First-principles data

| Compound | Space group | System | Functional | Work function [eV] |
|---|---|---|---|---|
| monoclinic Gd2CoGe2 | C2/m | (100) surface plane, terminated by a half layer of Gd2Ge2 over Ge | DFT (r2SCAN) | 3.39 |
| LaMgPtGe2 | I-4m2 | (101) surface, ending in half a plane of La over Mg | DFT (r2SCAN) | 2.58 |